First-principles data

Mg$_{2}$Cd$_{2}$STe$_{3}$ (space group P1), point defect As$_{Te}$ (next to 3 Cd and 1 Mg), on 1 of 12 sublattice sites
functional: LDA
remark: doubtful: it includes the strain energy of another functional's geometry
substitutional energy: 1.50 eV

Ba$_{2}$Ag$_{4}$Sn$_{3}$Bi (space group P$\bar{4}$m2), point defect In$_{Sn}$ (4-fold site), on 1 of 12 sublattice sites
functional: r2SCAN
substitutional energy: -0.06 eV

Zr$_{6}$AuGa (space group Pm$\bar{3}$), point defect Si$_{Ga}$, on 1 of 4 sublattice sites
functional: HSE06
substitutional energy: -0.26 eV

cubic perovskite BaNbO$_{3}$, point defect Gd$_{Nb}$, on 1 of 7 sublattice sites
functional: r2SCAN
remark: doubtful
substitutional energy: -1.75 eV

MgCu$_{2}$SiS$_{3}$Se (space group Cm), point defect As$_{S}$ (site 2 of 2), on 1 of 12 sublattice sites
functional: HSE06
substitutional energy: 2.45 eV

HgZn6S5Se2 (space group Cm), N substituting for S (site 1 of 5), 1 in 15
functional: r2SCAN
substitutional energy: 3.28 eV

triclinic NbS$_{3}$, point defect Cr$_{Nb}$ (site 1 of 2), on 1 of 8 sublattice sites
functional: LDA
remark: doubtful: it includes the strain energy of another functional's geometry
substitutional energy: 2.38 eV

MgLaAg$_{2}$ (space group P6$_{3}$/mmc), point defect Cd$_{Ag}$, on 1 of 16 sublattice sites
functional: mBEEF
remark: doubtful: it includes the strain energy of another functional's geometry
substitutional energy: 0.05 eV

NbWMoS6 (space group P3m1), V substituting for Nb, 1 in 4
functional: r²SCAN+D3(BJ)-ATM
remark: doubtful: it includes the strain energy of another functional's geometry
substitutional energy: 0.24 eV

CsKZnSn (space group P2$_{1}$/m), point defect Si$_{Sn}$, on 1 of 8 sublattice sites
functional: HSE06
substitutional energy: 0.78 eV

Cu3Sn (space group P63/mmc), Ga substituting for Cu, 1 in 18
functional: MACE-MPA-0 (machine-learned potential)
substitutional energy: 0.26 eV

MgYSc$_{4}$ (space group P4/mmm), point defect La$_{Y}$, on 1 of 4 sublattice sites
functional: MACE-MPA-0 (machine-learned potential)
substitutional energy: 0.07 eV

Ti$_{5}$Al$_{2}$C$_{2}$N (space group R$\bar{3}$m), point defect Hf$_{Ti}$ (next to 3 C), on 1 of 20 sublattice sites
functional: HSE06
substitutional energy: 0.49 eV

Y$_{8}$SiSe$_{3}$S$_{4}$ (space group R$\bar{3}$m), point defect I$_{Se}$, on 1 of 6 sublattice sites
functional: HSE06
substitutional energy: 2.58 eV

LaIr$_{3}$Ni$_{2}$ (space group P6/mmm), point defect Fe$_{Ni}$, on 1 of 12 sublattice sites
functional: PET-OMat-S (machine-learned potential)
substitutional energy: 0.44 eV

normal spinel MgAl$_{2}$O$_{4}$, point defect Bi$_{Mg}$, on 1 of 8 sublattice sites
functional: HSE06
remark: doubtful: it includes the strain energy of another functional's geometry
substitutional energy: 9.49 eV

HfCl$_{2}$Br$_{2}$ (space group P2/c), point defect Bi$_{Hf}$, on 1 of 6 sublattice sites
functional: r²SCAN+rVV10
remark: doubtful: it includes the strain energy of another functional's geometry
substitutional energy: 5.88 eV

CaYZn10 (space group Pmmm), Li substituting for Zn (site 2 of 5), 1 in 20
functional: PBEsol
substitutional energy: 0.04 eV

Hf$_{3}$Ta$_{2}$NbC$_{6}$ (space group P3m1), point defect Ti$_{Hf}$ (site 2 of 3), on 1 of 9 sublattice sites
functional: r2SCAN
substitutional energy: 0.34 eV

Mg$_{4}$YCu (space group Cmmm), point defect Mn$_{Mg}$ (site 6 of 6), on 1 of 32 sublattice sites
functional: r²SCAN+rVV10
remark: doubtful: it includes the strain energy of another functional's geometry
substitutional energy: 0.43 eV

Sc$_{5}$Co$_{2}$Te (space group Fmmm), vanadium incorporated on the scandium sublattice (4-fold site), on 1 of 20 sublattice sites
functional: r²SCAN+SOC
remark: doubtful: it includes the strain energy of another functional's geometry
substitutional energy: 0.23 eV

HfTiZn$_{2}$ (space group P4/mmm), point defect W$_{Ti}$, on 1 of 8 sublattice sites
functional: PBEsol
substitutional energy: 1.80 eV

TaMoN (space group P4/nmm), point defect Ag$_{Ta}$, on 1 of 8 sublattice sites
functional: r2SCAN
substitutional energy: 4.15 eV

Ti$_{2}$NbZn (space group P4/mmm), vanadium incorporated on the niobium sublattice, on 1 of 8 sublattice sites
functional: r²SCAN+SOC
remark: doubtful: it includes the strain energy of another functional's geometry
substitutional energy: 0.29 eV